When the reaction O-H* + Ru(tmm)(CO)3 → O-Ru(CO)3(tmm·H)* (Ru(tmm)(CO)3 = tricarbonyl(trimethylenemethane)ruthenium) at a full inhibitor layer of 2,2,6,6-tetramethyl-3,5-heptanedione (enol) (bound by Hthd + OH* → C11H19O2* + H2O; 1.4 per nm²), less one molecule per cell, on amorphous SiO2 with 4.1 OH per nm² (1.45 nm² cell, gas at 10 Pa) is calculated with transition-state theory on r²SCAN+rVV10 (remark: not checked against measurements; one patch of a glass that a learned potential made; the slab has a lower form; with estimated vibrations), the Arrhenius activation energy of the reaction from the adsorbed state at 250 °C is 1.01 eV, the base-10 logarithm of the Arrhenius A factor for reaction from the adsorbed precursor state in s⁻¹ at 250 °C is 12.1, the lg(k/s⁻¹) for the reaction starting from the adsorbed state, 250 °C is 2.4, the base-10 logarithm of the reverse rate coefficient in s⁻¹ at 250 °C is 2.1 and the log10 of the forward rate per site in s⁻¹ at 250 °C, ignoring the reverse reaction is -4.2. We ran transition-state theory on optB88-vdW//r²SCAN+rVV10 on the reaction NH2* + pyrrole → NC4H4* + NH3 on amorphous Si₃N₄ surface with 4.3 NH₂ nm⁻² and 4.3 NH nm⁻² (1.16 nm² supercell, gas pressure 10 Pa) (remark: r2SCAN+rVV10 missed its lab check on sticking probabilities; its edge-sharing tetrahedra may be unusually reactive; one patch of a glass that a learned potential made; the slab has a lower form; with estimated vibrations) and found that its Arrhenius activation energy of the reaction from the adsorbed state at 250 °C is 1.58 eV, its lg(k/s⁻¹) for the reaction starting from the adsorbed state, 250 °C is -3.7, its base-10 logarithm of the reverse rate coefficient in s⁻¹ at 250 °C is -0.5 and its log10 of the reactive sticking probability at 250 °C is -13.0. We ran transition-state theory on optB88-vdW//r²SCAN+rVV10 on the reaction Ge-H* + SiH3Cl → Ge-Cl* + SiH4 on Ge(100)-(2×1):H with one H per dimer atom (1.28 nm² supercell, gas pressure 10 Pa) (remark: r2SCAN+rVV10 missed its lab check on sticking probabilities; a lower path may exist) and found that its Arrhenius activation energy of the reaction from the adsorbed state at 250 °C is 1.37 eV, its lg(k/s⁻¹) for the reaction starting from the adsorbed state, 250 °C is -0.5, its base-10 logarithm of the reverse rate coefficient in s⁻¹ at 250 °C is -0.5 and its log10 of the reactive sticking probability at 250 °C is -13.5. We ran transition-state theory on optB88-vdW//r²SCAN+rVV10 on the reaction [C6H5O]* + MoCl5 → Cl* + [C6H5O]MoCl4 at a full inhibitor layer of phenol (bound by phenol + OH* → C6H5O* + H2O; 3.6 per nm²), less one molecule per cell, on amorphous Al₂O₃ surface bearing 7.2 OH groups per nm² (1.11 nm² supercell, gas pressure 10 Pa) (remark: not checked against measurements; from a constrained structure, not a true saddle; one patch of a glass that a learned potential made; the products lie above the transition state; the slab has a lower form; with estimated vibrations) and found that its Arrhenius activation energy of the reaction from the adsorbed state at 400 °C is 0.95 eV, its lg(k/s⁻¹) for the reaction starting from the adsorbed state, 400 °C is 6.1 and its log10 of the reactive sticking probability at 400 °C is -1.2. We ran transition-state theory on r²SCAN+rVV10 on the reaction O-H* + Hf(MeCp)2Me2 → O-Hf(MeCp)2Me* + CH4 (Hf(MeCp)2Me2 = dimethylbis(methylcyclopentadienyl)hafnium) at a full inhibitor layer of (dimethylamino)trimethylsilane (bound by SiMe3(NMe2) + H* → SiC3H9* + C2H7N; 2.5 per nm²), less one molecule per cell, on amorphous HfO₂ surface bearing 6.7 OH groups per nm² (1.19 nm² supercell, gas pressure 10 Pa) (remark: not checked against measurements; one patch of a glass that a learned potential made; with estimated vibrations) and found that its Arrhenius activation energy of the reaction from the adsorbed state at 250 °C is 1.36 eV, its base-10 logarithm of the Arrhenius A factor for reaction from the adsorbed precursor state in s⁻¹ at 250 °C is 11.6, its lg(k/s⁻¹) for the reaction starting from the adsorbed state, 250 °C is -1.5 and its log10 of the reactive sticking probability at 250 °C is -10.8. When the reaction SiMe2(C2H4CF3)(NMe2) → C7H15F3NSi* + H* (by C-H scission; SiMe2(C2H4CF3)(NMe2) = (dimethylamino)dimethyl(3,3,3-trifluoropropyl)silane) on bare W(110) (1.13 nm² cell, gas at 10 Pa) is calculated with transition-state theory on optB88-vdW//r²SCAN+rVV10 (remark: r2SCAN+rVV10 missed its lab check on sticking probabilities), the Arrhenius activation energy of the reaction from the adsorbed state at 250 °C is 0.32 eV, the lg(k/s⁻¹) for the reaction starting from the adsorbed state, 250 °C is 9.2, the base-10 logarithm of the reverse rate coefficient in s⁻¹ at 250 °C is 1.9 and the log10 of the reactive sticking probability at 250 °C is 0.0. We ran transition-state theory on ωB97M-V//r²SCAN+rVV10 on the reaction C2H3O2* + H2 → AcOH + H* at a full inhibitor layer of acetic acid (bound by AcOH + OH* → C2H3O2* + H2O; 3.9 per nm²) on amorphous Ta₂O₅ surface bearing 4.7 OH groups per nm² (1.27 nm² supercell, gas pressure 10 Pa) (remark: r2SCAN+rVV10 missed its lab check on layers' densities and losses; one patch of a glass that a learned potential made; the reference surface relaxed to a lower form; the slab has a lower form) and found that its Arrhenius activation energy of the reaction from the adsorbed state at 250 °C is 0.95 eV, its lg(k/s⁻¹) for the reaction starting from the adsorbed state, 250 °C is 0.6, its base-10 logarithm of the reverse rate coefficient in s⁻¹ at 250 °C is 12.6, its Arrhenius activation energy of the gaseous product's desorption step, 250 °C is 1.01 eV, its log10(k_des/s⁻¹) of the gaseous product at 250 °C is 8.1 and its log10 of the reactive sticking probability at 250 °C is -16.6. We ran transition-state theory on rev-vdW-DF2//r²SCAN+rVV10 on the reaction MoO2Cl2 → MoO2Cl* + Cl* at a full inhibitor layer of hexamethyldisilazane (bound by SiMe3(NHSiMe3) → Si2C6H18N* + ½ H2; 1.7 per nm²), less one molecule per cell, on clean TiN(100) (1.78 nm² supercell, gas pressure 10 Pa) (remark: not checked against measurements; its electronic state is in doubt; with estimated vibrations) and found that its Arrhenius activation energy of the reaction from the adsorbed state at 400 °C is 0.84 eV, its lg(k/s⁻¹) for the reaction starting from the adsorbed state, 400 °C is 6.9, its base-10 logarithm of the reverse rate coefficient in s⁻¹ at 400 °C is 9.8 and its log10 of the forward rate per site in s⁻¹ at 400 °C, ignoring the reverse reaction is 4.2. When the reaction MoO2Cl2 → MoO2Cl2* (between the inhibitors) at a full inhibitor layer of butanethiol (bound by BuSH → C4H9S* + ½ H2; 5.7 per nm²), less one molecule per cell, on clean Ru(0001) (1.57 nm² supercell, gas pressure 10 Pa) is calculated with transition-state theory on r²SCAN+rVV10 (remark: not checked against measurements; from a constrained structure, not a true saddle; the adsorbed precursor is ionized, so this holds only at about one per cell; the top may be a constrained point on the way into the layer; with estimated vibrations), the Arrhenius activation energy of the reaction from the adsorbed state at 400 °C is 0.52 eV, the base-10 logarithm of the Arrhenius A factor for reaction from the adsorbed precursor state in s⁻¹ at 400 °C is 12.2 and the lg(k/s⁻¹) for the reaction starting from the adsorbed state, 400 °C is 8.3. We ran transition-state theory on r²SCAN+rVV10 on the reaction MoO2(acac)2 → MoO(acac)2* + O* (MoO2(acac)2 = bis(acetylacetonato)dioxomolybdenum) at a full inhibitor layer of acetylacetone (enol) (bound by Hacac → C5H7O2* + ½ H2; 3.3 per nm²) on clean Mo(110) (1.54 nm² supercell, gas pressure 10 Pa) (remark: not checked against measurements; from a constrained structure, not a true saddle; the inhibitors move aside, over an unknown barrier; the top may be a constrained point on the way into the layer; with estimated vibrations) and found that its Arrhenius activation energy of the reaction from the adsorbed state at 250 °C is 1.19 eV, its base-10 logarithm of the Arrhenius A factor for reaction from the adsorbed precursor state in s⁻¹ at 250 °C is 12.1, its lg(k/s⁻¹) for the reaction starting from the adsorbed state, 250 °C is 0.6, its base-10 logarithm of the reverse rate coefficient in s⁻¹ at 250 °C is 5.1 and its log10 of the forward rate per site in s⁻¹ at 250 °C, ignoring the reverse reaction is -6.4. When the reaction Mo(CO)6 → Mo(CO)5* + CO on amorphous MoO3 with 4.1 OH per nm² (a model of molybdenum's native oxide) (1.46 nm² cell, gas at 10 Pa) is calculated with transition-state theory on HSE06-D3(BJ)//r²SCAN+rVV10 (remark: r2SCAN+rVV10 missed its lab check on sticking probabilities; from a constrained structure, not a true saddle; one patch of a glass that a learned potential made; with estimated vibrations), the Arrhenius activation energy of the reaction from the adsorbed state at 250 °C is 1.50 eV, the lg(k/s⁻¹) for the reaction starting from the adsorbed state, 250 °C is -1.7 and the log10 of the reactive sticking probability at 250 °C is -13.2. When the reaction Ru(EtCp)2 → C14H17Ru* + H* (by C-H scission; Ru(EtCp)2 = bis(ethylcyclopentadienyl)ruthenium) at a full inhibitor layer of hexafluoroacetylacetone (enol) (bound by Hhfac → C5HO2F6* + ½ H2; 2.7 per nm²) on clean Cu(111) (1.48 nm² supercell, gas pressure 10 Pa) is calculated with transition-state theory on rev-vdW-DF2//r²SCAN+rVV10 (remark: not checked against measurements; the inhibitors move aside, over an unknown barrier; with estimated vibrations), the Arrhenius activation energy of the reaction from the adsorbed state at 250 °C is 1.43 eV, the lg(k/s⁻¹) for the reaction starting from the adsorbed state, 250 °C is 0.1, the base-10 logarithm of the reverse rate coefficient in s⁻¹ at 250 °C is 8.6 and the log10 of the reactive sticking probability at 250 °C is -15.0. When the reaction O-H* + HfCp2Me2 → O-Hf(C5H5)2Me* + CH4 (HfCp2Me2 = bis(cyclopentadienyl)dimethylhafnium) on Cu₂O(100) surface bearing 5.6 bridging OH groups per nm², representing the native oxide of copper (1.43 nm² supercell, gas pressure 10 Pa) is calculated with transition-state theory on optB88-vdW//r²SCAN+rVV10 (remark: r2SCAN+rVV10 missed its lab check on sticking probabilities), the Arrhenius activation energy of the reaction from the adsorbed state at 250 °C is 0.41 eV, the lg(k/s⁻¹) for the reaction starting from the adsorbed state, 250 °C is 7.1, the base-10 logarithm of the reverse rate coefficient in s⁻¹ at 250 °C is -9.8 and the log10 of the reactive sticking probability at 250 °C is -1.8. When the reaction N-H* + Ru(EtCp)(dmpd) → N-Ru(EtCp)* + Hdmpd (Ru(EtCp)(dmpd) = (2,4-dimethylpentadienyl)(ethylcyclopentadienyl)ruthenium) on AlN(0001) with 0.75 ML NH₂ + 0.25 ML NH₃ on the surface Al atoms (1.00 nm² supercell, gas pressure 10 Pa) is calculated with transition-state theory on rev-vdW-DF2//r²SCAN+rVV10 (remark: this method missed its lab check on sticking probabilities; a higher saddle may lie on the way; crowded by its periodic images; the polar slab has an unscreened field), the Arrhenius activation energy of the reaction from the adsorbed state at 250 °C is 2.64 eV, the lg(k/s⁻¹) for the reaction starting from the adsorbed state, 250 °C is -12.7, the base-10 logarithm of the reverse rate coefficient in s⁻¹ at 250 °C is 7.1 and the log10 of the reactive sticking probability at 250 °C is -24.9. We ran transition-state theory on optB88-vdW//r²SCAN+rVV10 on the reaction O-H* + MoO2Cl2 → O-MoO2Cl* + HCl at a full inhibitor layer of bis(dimethylamino)dimethylsilane (bound by SiMe2(NMe2)2 + H* → SiC4H12N* + C2H7N; 2.3 per nm²) on hydroxylated m-ZrO₂(1̄11) with 4.5 bridging OH/nm² (1.33 nm² supercell, gas pressure 10 Pa) (remark: not checked against measurements; an unconfirmed saddle; the reference layer relaxed to a lower form; with estimated vibrations) and found that its Arrhenius activation energy of the reaction from the adsorbed state at 400 °C is 1.90 eV, its lg(k/s⁻¹) for the reaction starting from the adsorbed state, 400 °C is -3.3 and its log10 of the reactive sticking probability at 400 °C is -17.6. We ran transition-state theory on optB88-vdW//r²SCAN+rVV10 on the reaction Si-H* + Mo(PhEt)2 → Si-Mo(PhEt)(PhEt·H)* (Mo(PhEt)2 = bis(ethylbenzene)molybdenum) on Si(100)-(2×1):H with one H per dimer atom (1.18 nm² supercell, gas pressure 10 Pa) (remark: r2SCAN+rVV10 missed its lab check on sticking probabilities; a lower path may exist; an electron probably moves on adsorption; crowded by its periodic images; the saddle may be that of another motion) and found that its Arrhenius activation energy of the reaction from the adsorbed state at 250 °C is 1.35 eV and its lg(k/s⁻¹) for the reaction starting from the adsorbed state, 250 °C is -0.7. When the reaction Ru(tmm)(CO)3 → Ru(tmm)(CO)2* + CO (Ru(tmm)(CO)3 = tricarbonyl(trimethylenemethane)ruthenium) at a full inhibitor layer of aniline (bound by aniline + OH* → C6H6N* + H2O; 3.8 per nm²), less one molecule per cell, on amorphous RuO₂ film on Ru(0001) bearing 3.8 OH/nm² (model of the native oxide on Ru) (1.57 nm² supercell, gas pressure 10 Pa) is calculated with transition-state theory on rev-vdW-DF2//r²SCAN+rVV10 (remark: not checked against measurements; from a constrained structure, not a true saddle; its electronic state is in doubt; one patch of a glass that a learned potential made; the true top may be higher; with estimated vibrations), the Arrhenius activation energy of the reaction from the adsorbed state at 250 °C is 1.70 eV, the lg(k/s⁻¹) for the reaction starting from the adsorbed state, 250 °C is -3.9 and the log10 of the reactive sticking probability at 250 °C is -15.0. We ran transition-state theory on HSE06-D3(BJ)//r²SCAN+rVV10 on the reaction MoO2Cl* + H2 → MoHO2* + HCl on amorphous WO3 with 4.1 OH per nm² (a model of tungsten's native oxide), carrying the product of O-H* + MoO2Cl2 → O-MoO2Cl* + HCl (1.46 nm² cell, gas at 10 Pa) (remark: not checked against measurements; a lower path may exist; one patch of a glass that a learned potential made; the precursor's own reaction is doubtful) and found that its Arrhenius activation energy of the reaction from the adsorbed state at 250 °C is 1.26 eV, its lg(k/s⁻¹) for the reaction starting from the adsorbed state, 250 °C is -2.8, its base-10 logarithm of the reverse rate coefficient in s⁻¹ at 250 °C is 8.6 and its log10 of the reactive sticking probability at 250 °C is -15.0. When the reaction N-H* + BCl3 → N-BCl2* + HCl on amorphous Si2N2O with 1.7 NH2, 3.4 OH and 3.4 NH per nm² (1.18 nm² cell, gas at 10 Pa) is calculated with transition-state theory on optB88-vdW//r²SCAN+rVV10 (remark: r2SCAN+rVV10 missed its lab check on sticking probabilities; includes a surface proton's move; its edge-sharing tetrahedra may be unusually reactive; one patch of a glass that a learned potential made; the slab has a lower form; with estimated vibrations), the Arrhenius activation energy of the reaction from the adsorbed state at 250 °C is 0.70 eV and the lg(k/s⁻¹) for the reaction starting from the adsorbed state, 250 °C is 6.5.